First-principles data

Crystal, Space group, Theory, Remark, Top optical phonon [cm-1]
Cd2HgS3, I-4m2, PBEsol, without LO-TO splitting, 282